{"compound": "PaCo₂SiC", "space_group": "Cmcm", "method": "r2SCAN", "sizes of spin moments (with spin-orbit coupling, Co) [μB]": 0.70}
{"compound": "Ti₄Nb₃Sn", "space_group": "P4/mmm", "method": "r2SCAN", "sizes of spin moments (with spin-orbit coupling, Ti) [μB]": 0.80}
{"compound": "FeSc₂NpO₈", "space_group": "Cmmm", "method": "r2SCAN+U", "sizes of spin moments (with spin-orbit coupling, Fe) [μB]": 3.95}
{"compound": "BaSr₂Y₂Cu₂PtO₁₀", "space_group": "Cm", "method": "r2SCAN+U", "sizes of spin moments (with spin-orbit coupling, Cu) [μB]": 0.64}
{"compound": "Rb₃Na₂OsO₆", "space_group": "C2/m", "method": "r2SCAN", "sizes of spin moments (with spin-orbit coupling, Os) [μB]": 0.39, "net spin moment (with spin-orbit coupling) [μB per formula unit]": 0.93}
{"compound": "EuMgPb", "space_group": "Pnma", "method": "r2SCAN", "sizes of spin moments (with spin-orbit coupling, Eu) [μB]": 6.89, "net spin moment (with spin-orbit coupling) [μB per formula unit]": 7.03}
{"compound": "NaUSiO₅", "space_group": "C2/c", "method": "r2SCAN+U", "sizes of spin moments (with spin-orbit coupling, U) [μB]": 0.83}
{"compound": "TiTaPd₆", "space_group": "P4/mmm", "method": "r2SCAN", "sizes of spin moments (with spin-orbit coupling, Ti) [μB]": 0.73}
{"compound": "CsMgPuTe₃", "space_group": "Cmcm", "method": "r2SCAN+rVV10", "sizes of spin moments (with spin-orbit coupling, Pu) [μB]": 4.81, "net spin moment (with spin-orbit coupling) [μB per formula unit]": 4.87}
{"compound": "Ba₃TiBi₃", "space_group": "Cmce", "method": "r2SCAN+rVV10", "sizes of spin moments (with spin-orbit coupling, Ti) [μB]": 1.01, "net spin moment (with spin-orbit coupling) [μB per formula unit]": 1.06}
{"compound": "Mo2Pt9Zn", "space_group": "P4/mmm", "method": "r2SCAN", "sizes of spin moments (with spin-orbit coupling, Mo) [μB]": 1.00, "net spin moment (with spin-orbit coupling) [μB per formula unit]": 2.47}
{"compound": "Nb5W4Fe", "space_group": "P4/mmm", "method": "r2SCAN", "sizes of spin moments (with spin-orbit coupling, Fe) [μB]": 2.10}
{"compound": "C15 PuPt₂", "method": "r2SCAN", "sizes of spin moments (with spin-orbit coupling, Pu) [μB]": 4.80, "net spin moment (with spin-orbit coupling) [μB per formula unit]": 5.03}
{"compound": "CoRhIrPt", "space_group": "P4mm", "method": "r2SCAN", "sizes of spin moments (with spin-orbit coupling, Co) [μB]": 2.04, "sizes of spin moments (with spin-orbit coupling, Rh) [μB]": 0.40, "sizes of spin moments (with spin-orbit coupling, Ir) [μB]": 0.18, "sizes of spin moments (with spin-orbit coupling, Pt) [μB]": 0.33}
{"compound": "NaIn₂UI₆", "space_group": "R3", "method": "r2SCAN+U", "sizes of spin moments (with spin-orbit coupling, U) [μB]": 2.75, "net spin moment (with spin-orbit coupling) [μB per formula unit]": 2.90}
{"compound": "NiCm₂SnO₆", "space_group": "P2₁/c", "method": "r2SCAN+U", "sizes of spin moments (with spin-orbit coupling, Ni) [μB]": 1.71, "sizes of spin moments (with spin-orbit coupling, Cm) [μB]": 6.20}
{"compound": "Ta₄Mn₂N", "space_group": "Fd3̄m", "method": "r2SCAN", "sizes of spin moments (with spin-orbit coupling, Mn) [μB]": 2.38}
{"compound": "Tl₅V₂Cl₁₂", "space_group": "P1̄", "method": "r2SCAN+U+rVV10", "sizes of spin moments (with spin-orbit coupling, V) [μB]": 1.51}
{"compound": "Tl₄Sc₃NpTe₈", "space_group": "R3̄m", "method": "r2SCAN+rVV10", "sizes of spin moments (with spin-orbit coupling, Np) [μB]": 3.64}
{"compound": "MoIBr3", "space_group": "C2/m", "method": "r2SCAN+U+rVV10", "sizes of spin moments (with spin-orbit coupling, Mo) [μB]": 2.01, "sizes of spin moments (with spin-orbit coupling, I) [μB]": 0.16, "net spin moment (with spin-orbit coupling) [μB per formula unit]": 2.04}
{"compound": "CaPuPd2P2", "space_group": "P-3m1", "method": "r2SCAN", "sizes of spin moments (with spin-orbit coupling, Pu) [μB]": 4.49}
{"compound": "Na₃Tl₃MnBr₈", "space_group": "R3̄m", "method": "r2SCAN+U+rVV10", "sizes of spin moments (with spin-orbit coupling, Mn) [μB]": 4.59}
{"compound": "Ba2YbAg5S6", "space_group": "C2/m", "method": "r2SCAN", "sizes of spin moments (with spin-orbit coupling, Yb) [μB]": 0.52, "net spin moment (with spin-orbit coupling) [μB per formula unit]": 0.65}
{"compound": "Li₂CePuCl₈", "space_group": "P2/m", "method": "r2SCAN+U", "sizes of spin moments (with spin-orbit coupling, Ce) [μB]": 0.98, "sizes of spin moments (with spin-orbit coupling, Pu) [μB]": 4.52, "net spin moment (with spin-orbit coupling) [μB per formula unit]": 5.84}